Within MGGAC, monoclinic Rb2Se5 (C2/m, #12) (with the lattice vectors of K2Se5) is found to have a hole mass (harmonic mean over directions) of 0.558 m_e.
Within GGA-PBEsol, Cs2KMoCl6 (Fm-3m) is found to have a hole mass (harmonic mean over directions) of 2.903 m_e, a shear modulus (Hill average) of 8.64 GPa, a Young's modulus (Hill average) of 22.72 GPa, an elastic constant C11 of 48.83 GPa, an elastic constant C12 of 6.28 GPa and an elastic constant C44 of 4.23 GPa.